1. Si-ended RuSi(111) (caesium chloride type) with a Cu(001) overlayer: r2SCAN+rVV10 work of separation (WoS) 2.95 J/m2, work of adhesion (capped at twice the metal surface energy) 2.95 J/m2, wetting angle 63 degrees, equilibrium interfacial distance d0 1.65 Å
2. Pnnm CrB4(001) on P63/mmc MoTe2(0001): r2SCAN+rVV10 shortest nearest-neighbour distance across the interface 2.59 Å, interfacial dipole 0.54 eV
3. Na in an interfacial interstitial site of the GaAs/Ge(001) heterostructure, 0.78×10¹⁴ per cm²: r2SCAN dopant segregation energy (interface minus Ge bulk) -0.06 eV, dopant energy at the interface relative to that in bulk GaAs -0.16 eV
4. Nb3Pt on GaSb(001): r2SCAN with HSE06 band edges (remark: this method failed its lab check) ΦBn 0.28 eV, ΦBp 0.25 eV
5. CuBS2(103) [I-42d] on C(111) [Fd-3m]: r2SCAN+rVV10 shortest nearest-neighbour distance across the interface 1.65 Å
6. Au(001) on Nb2O5(110) (B-type pentoxide structure): r2SCAN+rVV10 with HSE06 band edges ΦBn 1.85 eV
7. Cu(100) contact to antimonene monolayer: r2SCAN+rVV10 energy per unit area to separate the interface into unrelaxed slabs 1.274 J/m2, monolayer–substrate separation 2.321 Å, work function Φ of the contact 4.675 eV, change in E_vac after adding the 2D layer -0.403 eV
8. YCu5 on GaN(10-10): r2SCAN interfacial energy σ 0.52 J/m2
9. LaYO3(100) [Pnma] on Au(110) [Fm-3m]: r2SCAN+rVV10 (remark: an idealized interface; this method failed its lab check) inverse interface capacitance (electronic and ionic response) 1.0 m²/F, relaxed-ion EOT penalty 0.3 Å
10. Lu0.9Si0.1O1.55 gate dielectric on Ge: r2SCAN with hybrid band edges (remark: a learned potential made the glass; this method failed its lab check) electron tunneling barrier 2.788 eV, hole tunneling barrier 2.473 eV
11. Se-for-As substitution at the TiN/In0.5Ga0.5As interface, TiN(001) ∥ In0.5Ga0.5As(001), 0.72×10¹⁴ per cm²: r2SCAN (remark: the Fermi level reaches a band edge; an idealized interface; this method failed its lab check on Si and Ge) change in n-type Schottky barrier height (doped − undoped) 0.17 eV
12. Ta2Co on ZnTe(001): r2SCAN interfacial energy σ 1.13 J/m2